DFT results

1. Y4AsP2 (P2_1/m, #11): DFT-r2SCAN unit-cell edge length a 3.991 Å, cell length b 13.26 Å, unit-cell parameter c 6.819 Å